Formula & Symmetry & System & Functional & n at 589 nm (for ħω < direct E_g) & Birefringence Δn at 589 nm for a photon energy below the direct gap \\
\hline
monoclinic Sr3Ca2YAlSn5O18 & P2_1/m & gap: HSE06, wavelength: 589, thickness: 500 & r2SCAN with independent particles and HSE06's gap, at 589 nm & 1.95 & 0.062 \\
rhombohedral Ni3GeO6 & R3 & gap: HSE06, wavelength: 589, thickness: 500 & r2SCAN+U with independent particles and HSE06's gap, at 589 nm & 3.43 & 0.262 \\
monoclinic HfZrCl8 & C2 & gap: HSE06, wavelength: 589, thickness: 500 & r2SCAN+rVV10 with independent particles and HSE06's gap, at 589 nm & 2.01 & 0.066 \\
triclinic HgTi2O5 & P-1 & gap: HSE06, wavelength: 589, thickness: 500 & r2SCAN with independent particles and HSE06's gap, at 589 nm & 2.29 & 0.277 \\